formula & symmetry & case & functional & remark & result \\
\hline
VWMo$_2$Si$_8$ & Pmmm, orthorhombic & - & PBEsol & without LO-TO splitting & top optical phonon 454 cm-1 \\
BaSc$_2$Mg & Fm$\bar{3}$m, cubic & - & SCAN & - & density of states within about 0.2 eV of the Fermi level 2.044 states/eV per atom; mean Fermi velocity 1.706 10⁵ m/s \\
ScGa$_3$Se$_4$Te$_2$ & C2, monoclinic & - & HSE06 & doubtful: it includes the strain energy of another functional's geometry & energy of mixing from Sc2Se2Te and Ga2Se2Te in the Immm structure 56.08 meV/atom \\
Cu2HgSiSeTe3 & Cm & -2.4% uniaxial strain along [100] & AM05 & - & volume 26.6 Å³/atom \\
InB3N4 & P-43m & +1% biaxial strain in the (111) plane & HSE06 & - & calculated band gap 4.56 eV \\
Ca$_6$HfSe$_2$S$_6$ & Fm$\bar{3}$m, cubic & - & LDA (VWN) & - & calculated smallest direct gap 2.066 eV \\
Mg$_3$Zn$_4$Se$_7$ & R3m, rhombohedral & - & r2SCAN & - & hole mass (harmonic mean over directions) 0.447 m_e \\
In$_2$Te & R$\bar{3}$m, rhombohedral & external pressure of 2 GPa & PBEsol & - & density of states within about 0.2 eV of the Fermi level 0.349 states/eV per atom \\
CdHgSe2 & P3m1 & - & Stillinger-Weber (force field) & - & volume 27.9 Å³/atom \\
Cs$_2$K$_2$OAt$_2$ & I4/mmm, tetragonal & - & r2SCAN & - & static permittivity 6.8 \\
Sc$_3$Ir$_3$Co$_3$Al$_2$In & Imm2, orthorhombic & - & r2SCAN+rVV10 & - & density of states within about 0.4 eV of the Fermi level 0.316 states/eV per atom; energy of mixing from ScIrCoAl and ScIrCoIn in the F-43m structure 4.319 meV/atom \\
TiRh$_2$Al$_3$ & P4/mmm, tetragonal & - & mBEEF & - & volume 14.0 Å³/atom \\
Cu$_2$CdSnSTe$_3$ & Cm, monoclinic & external pressure of 0.5 GPa & LDA & - & density of states within about 0.2 eV of the Fermi level 0.070 states/eV per atom \\
Ba3CaTe4 & Cmmm & +1% biaxial strain in the (001) plane & LDA & - & calculated smallest direct gap 1.233 eV \\
PbZnS$_2$ & Pmn2$_1$, orthorhombic & external pressure of 1 GPa & r2SCAN+rVV10 & - & lattice constant a 3.919 Å; lattice constant b 11.30 Å; lattice constant c 4.379 Å; density 5.767 g/cm³; mean distance to the nearest neighbour 2.467 Å; shortest distance from S to its first shell of neighbours 2.259 Å \\
VRuPtAu & Pmmm, orthorhombic & +1.5% (100) biaxial strain & MACE-MPA-0 (machine-learned potential) & - & volume 15.2 Å³/atom \\
LiScC & F-43m & - & r2SCAN & - & volume 12.5 Å³/atom \\
InAl$_4$Sb$_3$As$_2$ & I$\bar{4}$m2, tetragonal & - & LDA & - & mean electron mass 0.11 m_e \\
ZrAuPb & P-6m2 & - & PET-OMAD-S (machine-learned potential) & - & energy of formation -0.20 eV/atom \\
NbZrTa2Ge2 & I4mm & - & r2SCAN+SOC & - & density of states within about 0.2 eV of the Fermi level 0.330 states/eV per atom \\
Mg2Cd2Se3S & Imm2 & - & mBJ & doubtful & mean electron mass 0.32 m_e \\
RbCsSc2S4 & P-6m2 & - & PET-OMAD-S (machine-learned potential) & - & lowest optical phonon at the zone centre (negative if imaginary) 56.47 cm⁻¹ \\
La$_2$Y$_2$PSbBi$_2$ & P2/m, monoclinic & - & HSE06 & - & volume 31.2 Å³/atom \\
Na$_3$HF$_2$ & Immm, orthorhombic & +1.6% uniaxial deformation along [001], cell otherwise fixed & WC & - & calculated smallest direct gap 5.259 eV \\